Computed values

When ScInGa₂O₆ [R3, rhombohedral] is calculated with DFT (r2SCAN), the Debye temperature (elastic) is 552.4 K. We ran DFT-PBEsol on the (101̄0) facet of Ni₆Ge₂P [P6̄2m, hexagonal] (d_slab = 10.6 Å) and found that its average nearest-neighbor distance is 2.264 Å, its film thickness (nucleus to nucleus) is 9.027 Å and its minimum interatomic distance is 2.173 Å.